Calculated properties

Task: estimate the r²SCAN result for a substitutional calcium impurity at the niobium site (Ca(Nb)) in NbN (space group No. 187) (remark: a structure wasn't relaxed in its final electronic state).
Answer: Bader charge of Ca 1.25 e, magnetic moment of Ca 0.07 μB, relaxation volume 4.0 Å³, shortest Ca-N distance 2.33 Å and shortest Ca-Nb distance 2.87 Å

Q: What does r²SCAN give for calcium at an interstitial site (Ca(i)) in WN (space group No. 221)?
A: The Bader charge of Ca is 1.24 e, the magnetic moment of Ca is 0 μB, the relaxation volume is 10.8 Å³ and the shortest Ca-N distance is 2.17 Å.

Q: What does r²SCAN give for interstitial Ca in Ta5N6 (space group P63/mcm)?
A: The Bader charge of Ca is 1.34 e, the magnetic moment of Ca is 0 μB, the relaxation volume is 10.9 Å³ and the shortest Ca-N distance is 2.25 Å.

Q: What does r²SCAN give for (100) cleavage through a layer of substitutional Ca on Cu sites in Cu (space group No. 225) (1 Ca per 4 primitive in-plane unit cells (planar density 3.92 × 10¹⁴ cm⁻²), electrically neutral cell, cleaved between layers initially 1.79 Å apart, Ca on the relaxed fracture surface)?
A: The Bader charge of Ca is 1.36 e, the shortest Ca-Cu distance is 2.788 Å and the height of Ca above the outermost host atom is 1.03 Å.

Q: What does r²SCAN give for Ca on Zr's site next to a vacancy of O in monoclinic ZrO2 (space group P21/c) (charge 0, on the O site with 3 Zr at 2.05 to 2.16 Å, atom: Ca with 6 O at 2.20 to 2.34 Å, part of the defect)?
A: The Bader charge of Ca (ground state) is 1.56 e.

Q: What does r2SCAN+rVV10 give for one Ca atom on free-standing monolayer 1T-SnS2 with two S vacancies, one in each face and as close as they can be (where it lands)?
A: The Bader charge of Ca is 1.52 e, the Hirshfeld moment of Ca is 0.00 μB, the net spin moment is 0.0 μB and the shortest Ca-S distance is 2.60 Å.